At the r2SCAN level, AlMn<sub>3</sub>Ti<sub>2</sub> (space group P6<sub>3</sub>/mmc, No. 194) shows an atomic volume of 14.6 A^3/atom. According to r2SCAN, ordered Hf<sub>0.2</sub>Zr<sub>0.8</sub>Fe (space group P4/mmm, No. 123) has an atomic volume of 16.0 A^3/atom.